Simulation summary

oxygen interstitial (O_i) in a-In-Ga-Zn-O with In:Ga:Zn = 2:3:1, charge state -1, bond lengths O–Ga 1.86 and 1.94 Å, O–In 2.20 Å | DFT-r2SCAN (remark: a learned potential made the glass) | Bader charge of that O: -1.31 e
a-In-Zn-O (In:Zn = 1:2) containing an O_i defect, charge -1, with O bonded to In at 2.14 Å, In at 2.22 Å | DFT-r2SCAN (remark: a learned potential made the glass; a lower form of another sort isn't counted; the holes would rather be in the valence band) | Bader charge of that O: -0.93 e
interstitial O in amorphous In-Ga-Zn oxide (In:Ga:Zn = 1:3:2), charge -1, with O bonded to Ga at 1.92 Å, Zn at 2.07 Å, Zn at 2.43 Å | DFT-r2SCAN (remark: a learned potential made the glass) | Bader charge of that O: -0.93 e
interstitial O in amorphous InGaZnO4 (cooled at 270 K/ps), charge -1, with O bonded to Zn at 2.01 Å, In at 2.12 Å, In at 2.31 Å | DFT-r2SCAN (remark: a learned potential made the glass; a lower form of another sort isn't counted) | Bader charge of that O: -0.92 e
interstitial oxygen in amorphous In₂O₃, q = -1, d(O–In) = 2.14, 2.15, 2.25 Å | DFT-r2SCAN (remark: a learned potential made the glass) | Bader charge of that O: -0.99 e
a-In-Ga-O (In:Ga = 1:1) containing an O_i defect, charge -1, with O bonded to Ga at 1.94 Å, Ga at 2.03 Å, In at 2.42 Å, In at 2.47 Å | DFT-r2SCAN (remark: a learned potential made the glass) | Bader charge of that O: -1.07 e
oxygen interstitial (O_i) in a-In-Ga-Zn-O with In:Ga:Zn = 2:1:3, charge -1, with O bonded to In at 2.11 Å, In at 2.15 Å | DFT-r2SCAN (remark: a learned potential made the glass) | Bader charge of that O: -0.88 e
a-In-Ga-O (In:Ga = 3:1) containing an O_i defect, charge -1, with O bonded to In at 2.08 Å, In at 2.09 Å, In at 2.16 Å, In at 2.24 Å | DFT-r2SCAN (remark: a learned potential made the glass) | Bader charge of that O: -1.28 e
interstitial O in amorphous In-Ga-Zn oxide (In:Ga:Zn = 2:1:1), charge -1, with O bonded to Zn at 2.05 Å, In at 2.18 Å, In at 2.20 Å, In at 2.25 Å | DFT-r2SCAN (remark: a learned potential made the glass) | Bader charge of that O: -1.14 e
interstitial O in amorphous In-Ga-Zn oxide (In:Ga:Zn = 5:1:6), charge -1, with O bonded to Zn at 2.07 Å, In at 2.15 Å, In at 2.19 Å | DFT-r2SCAN (remark: a learned potential made the glass) | Bader charge of that O: -0.91 e
oxygen interstitial (O_i) in a-In-Ga-Zn-O with In:Ga:Zn = 3:1:2, charge -1, with O bonded to Zn at 1.98 Å, Zn at 2.01 Å, Zn at 2.25 Å, In at 2.34 Å | DFT-r2SCAN (remark: a learned potential made the glass) | Bader charge of that O: -1.03 e
a-Ga-Zn-O (Ga:Zn = 1:1) containing an O_i defect, charge state -1, bond lengths O–Ga 1.91 and 1.97 Å, O–Zn 2.04 Å | DFT-r2SCAN (remark: a learned potential made the glass; a lower form of another sort isn't counted) | Bader charge of that O: -1.07 e